Calculated properties

a-InGaZnO4 (low density, 5.24 g/cc), O atom (bonded to 1 In, 2 Ga and 1 Zn; to 2 Ga and 1 Zn without the defect; 3.90 Å from the defect) at interstitial H (charge -1; as a hydroxyl; nearest metals In at 2.6 Å, Zn at 2.6 Å, Ga at 3.0 Å, Ga at 3.0 Å and Ga at 3.1 Å)
functional: r²SCAN
remark: such values missed their lab check; a learned potential made the glass; metals trap two of the electrons, and in HSE06 such forms are almost never as stable as charge +1
¹⁷O quadrupolar coupling constant C_Q: 3.77 MHz
quadrupolar asymmetry: 0.58